At the HSE06-D3(BJ)//r2SCAN+rVV10 level, the reaction HfCl4 → HfCl3* + Cl* at a full inhibitor layer of butyl(dimethylamino)dimethylsilane (bound by SiMe2(nBu)(NMe2) + H* → SiC6H15* + C2H7N; 2.5 per nm²), less one molecule per cell, on amorphous HfO2 with 6.7 OH per 100 Å² of surface (1.19 nm² surface unit cell) (remark: not checked against measurements; an unconfirmed saddle; one patch of a glass that a learned potential made) shows an apparent barrier (transition state vs. separated reactants) of -0.38 eV, a ΔE‡ (from the adsorbed state) of 1.36 eV and a ΔETS = ETS(with inhibitor) − ETS(without inhibitor), best site on each surface of 1.99 eV. According to HSE06-D3(BJ)//r2SCAN+rVV10, the reaction Ru(tmm)(CO)3 → Ru(tmm)(CO)2* + CO (Ru(tmm)(CO)3 = tricarbonyl(trimethylenemethane)ruthenium) at a full inhibitor layer of (dimethylamino)dimethyl(octyl)silane (bound by SiMe2(nOct)(NMe2) + H* → SiC10H23* + C2H7N; 2.8 per nm²), less one molecule per cell, on amorphous SiO2 with 4.1 OH per 100 Å² of surface (1.45 nm² surface unit cell) (remark: not checked against measurements; an unconfirmed saddle; one patch of a glass that a learned potential made; the reference layer relaxed to a lower form; the slab has a lower form) has an apparent barrier (transition state vs. separated reactants) of 1.26 eV, a ΔE‡ (from the adsorbed state) of 1.92 eV and a ΔETS = ETS(with inhibitor) − ETS(without inhibitor), best site on each surface of 0.31 eV. At the r2SCAN+rVV10 level, the reaction MoF6 → MoF5* + F* at a full inhibitor layer of aniline (bound by aniline → C6H6N* + ½ H2; 2.6 per nm²) on Mo(110) (clean surface) (1.54 nm² surface unit cell) (remark: not checked against measurements; the inhibitors move aside, over an unknown barrier) shows an apparent barrier (transition state vs. separated reactants) of -1.12 eV, a ΔETS = ETS(with inhibitor) − ETS(without inhibitor), best site on each surface of 2.26 eV and a reaction energy from the separated reactants to the adsorbed products of -1.96 eV. According to rev-vdW-DF2//r2SCAN+rVV10, the reaction C8H17S* + H2O → OctSH + OH* at a full inhibitor layer of 1-octanethiol (bound by OctSH → C8H17S* + ½ H2; 6.1 per nm²) on bare Cu(111) (1.48 nm² cell) (remark: r2SCAN+rVV10 missed its lab check on layers' densities and losses; a higher saddle may lie on the way; a lower path may exist) has an apparent barrier (transition state vs. separated reactants) of 1.14 eV and a maximum activation energy from any minimum along the reaction path of 0.72 eV. According to rev-vdW-DF2//r2SCAN+rVV10, the reaction [C4H9S]* + W(CO)6 → [C4H9S]W(CO)5* + CO at a full inhibitor layer of butanethiol (bound by BuSH → C4H9S* + ½ H2; 6.1 per nm²) on W(110) (clean surface) (1.48 nm² surface unit cell) (remark: not checked against measurements; a higher saddle may lie on the way; from a constrained structure, not a true saddle; the true top may be higher) has an apparent barrier (transition state vs. separated reactants) of 3.32 eV and a ΔE‡ (from the adsorbed state) of 3.61 eV. According to r2SCAN+rVV10, the reaction Ru(EtCp)(NC4H4) → Ru(EtCp)* + NC4H4* (Ru(EtCp)(NC4H4) = (ethylcyclopentadienyl)(pyrrolyl)ruthenium) at a full inhibitor layer of butanethiol (bound by BuSH → C4H9S* + ½ H2; 5.6 per nm²), less one molecule per cell, on bare TiN(100) slab (1.78 nm² surface unit cell) (remark: not checked against measurements; from a constrained structure, not a true saddle; the reference layer relaxed to a lower form) has an apparent barrier (transition state vs. separated reactants) of 4.03 eV, a ΔE‡ (from the adsorbed state) of 4.59 eV and a ΔETS = ETS(with inhibitor) − ETS(without inhibitor), best site on each surface of 4.57 eV. At the r2SCAN+rVV10 level, the reaction [C4H12NSi]* + Ru(EtCp)2 → EtCp* + [C4H12NSi]Ru(EtCp)* (Ru(EtCp)2 = bis(ethylcyclopentadienyl)ruthenium) at a full inhibitor layer of bis(dimethylamino)dimethylsilane (bound by SiMe2(NMe2)2 + H* → SiC4H12N* + C2H7N; 1.9 per nm²), less one molecule per cell, on OH-terminated disordered RuO2 layer on Ru(0001) at 3.8 OH/nm², modelling native ruthenium oxide (1.57 nm² surface unit cell) (remark: not checked against measurements; a structure isn't fully relaxed; from a constrained structure, not a true saddle; one patch of a glass that a learned potential made) shows an apparent barrier (transition state vs. separated reactants) of 4.23 eV. According to optB88-vdW//r2SCAN+rVV10, the reaction [C6H5O3P]H* + Ru(EtCp)2 → [C6H5O3P]Ru(EtCp)* + EtCpH (Ru(EtCp)2 = bis(ethylcyclopentadienyl)ruthenium) at a full inhibitor layer of phenylphosphonic acid (bound by PhPO3H2 → PC6H6O3* + ½ H2; 1.9 per nm²) on Ru(0001) (clean surface) (1.57 nm² surface unit cell) (remark: not checked against measurements; from a constrained structure, not a true saddle) has an apparent barrier (transition state vs. separated reactants) of -0.09 eV and a ΔE‡ (from the adsorbed state) of 1.16 eV. According to ωB97M-V//r2SCAN+rVV10, the reaction [C2H4S2]H* + Hf(NMe2)4 → [C2H4S2]Hf(NMe2)3* + HNMe2 (Hf(NMe2)4 = tetrakis(dimethylamido)hafnium) at a full inhibitor layer of 1,2-ethanedithiol (bound by ethanedithiol + NH2* → C2H5S2* + NH3; 3.4 per nm²), less one molecule per cell, on amorphous Si3N4 surface with 4.3 NH2 nm⁻² and 4.3 NH nm⁻² (1.16 nm² surface unit cell) (remark: not checked against measurements; its edge-sharing tetrahedra may be unusually reactive; one patch of a glass that a learned potential made; the reference layer relaxed to a lower form; the slab has a lower form) has an apparent barrier (transition state vs. separated reactants) of -0.71 eV, a ΔE‡ (from the adsorbed state) of 0.39 eV, a reaction energy from the separated reactants to the adsorbed products of -1.81 eV and a reaction energy from the separated reactants to the separated products of -1.15 eV. At the HSE06-D3(BJ)//r2SCAN+rVV10 level, the reaction WOCl4 → WOCl3* + Cl* at a full inhibitor layer of aniline (bound by aniline + OH* → C6H6N* + H2O; 4.5 per nm²), less one molecule per cell, on amorphous Al2O3 with 7.2 OH per 100 Å² of surface (1.11 nm² surface unit cell) (remark: not checked against measurements; from a constrained structure, not a true saddle; one patch of a glass that a learned potential made; the slab has a lower form) shows an apparent barrier (transition state vs. separated reactants) of 1.15 eV and a ΔETS = ETS(with inhibitor) − ETS(without inhibitor), best site on each surface of 2.50 eV. At the r2SCAN+rVV10 level, the reaction Ru(tmm)(CO)3 → C7H5O3Ru* + H* (by C-H scission; Ru(tmm)(CO)3 = tricarbonyl(trimethylenemethane)ruthenium) on bare NiAl(110) slab (0.92 nm² surface unit cell) (remark: this method missed its lab check on barriers; a higher saddle may lie on the way) shows an apparent barrier (transition state vs. separated reactants) of -0.88 eV.